The (123) surface of NaLi6Au5 (Immm) was studied in r²SCAN, where its surface energy per unit area equals 0.61 J/m2.